B2NAs (P-6m2)
functional: GFN1-xTB (tight binding)
remark: doubtful: it relaxed to a cell whose proportions differ from the given one's by over 8%
lowest optical phonon at the zone centre (negative if imaginary): -428.1 cm⁻¹

NiAs-type palladium antimonide
functional: PET-OMat-S (machine-learned potential)
lowest optical phonon at the zone centre (negative if imaginary): 77.78 cm⁻¹

ordered Mg0.5Cd0.5S0.75Se0.25 (P3m1)
functional: SevenNet-l3i5 (machine-learned potential)
lowest optical phonon at the zone centre (negative if imaginary): 34.49 cm⁻¹

NaLaTi2O6 (P4/mmm)
functional: MACE-MPA-0 (machine-learned potential)
lowest optical phonon at the zone centre (negative if imaginary): -40.15 cm⁻¹

ordered Mg0.5Cd0.5S (P3m1), on the lattice of MgCdSe2
functional: DFT (PBE)
lowest optical phonon at the zone centre (negative if imaginary): 73.47 cm⁻¹
mean electronic relative permittivity: 5.060
long-wavelength refractive index (mean over directions): 2.249

Pb2ZrSnO6 (P4/mmm), on the lattice of Ba2ZrSnO6
functional: DFT (PBE)
lowest optical phonon at the zone centre (negative if imaginary): -106.8 cm⁻¹

tetragonal platinum(II) sulfide, +2% biaxial strain in the (001) plane, other dimensions held
functional: SevenNet-0 (machine-learned potential)
lowest optical phonon at the zone centre (negative if imaginary): 69.24 cm⁻¹

ordered Cd0.5Zn0.5O (R3m), -1% biaxial strain in the (11-20) plane
functional: DFT (PBE)
lowest optical phonon at the zone centre (negative if imaginary): 61.94 cm⁻¹

BaAl2ZrO6 (R32)
functional: SevenNet-l3i5 (machine-learned potential)
lowest optical phonon at the zone centre (negative if imaginary): -229.2 cm⁻¹

Te2Ta2S9 (Fdd2)
functional: MACE-MPA-0+D3(BJ) (machine-learned potential)
lowest optical phonon at the zone centre (negative if imaginary): 20.03 cm⁻¹

Sn5C3 (P-43m)
functional: PET-MAD-S 1.6 (machine-learned potential)
lowest optical phonon at the zone centre (negative if imaginary): 76.33 cm⁻¹

rock-salt CsBr (Fm-3m), -4.5% biaxial strain in the (001) plane
functional: r2SCAN meta-GGA
lowest optical phonon at the zone centre (negative if imaginary): 60.99 cm⁻¹